triclinic RhLa2CaS5O (P1, #1) by DFT (r2SCAN) → mean nearest-neighbour distance of S 2.395 Å
Pd2SeS3 (P21) by rVV10 → mean nearest-neighbour distance of S 2.170 Å
monoclinic Ba2S5O (C2, #5) by hybrid DFT (HSE06) → mean nearest-neighbour distance of S 1.917 Å
In4Al4Se3S5 (Pm) by r2SCAN+rVV10 → mean nearest-neighbour distance of S 2.227 Å, mean nearest-neighbour distance of Se 2.378 Å